DFT results

We ran HSE06+BSE on CH7Ga3O in P-1 ((010)-plane biaxial strain: -3.6%, cell clamped out of plane) and found that its binding energy of the lowest direct exciton is 0.972 eV and its energy of the lowest bright exciton is 2.589 eV.
When Ir4NiCu in P3m1 is calculated with PET-OMat-S (machine-learned potential), the shear modulus (Hill average) is 108.8 GPa, the Young's modulus (Hill average) is 286.6 GPa, the elastic constant C11 is 468.7 GPa, the elastic constant C12 is 179.1 GPa, the elastic constant C13 is 165.5 GPa and the elastic constant C33 is 409.4 GPa.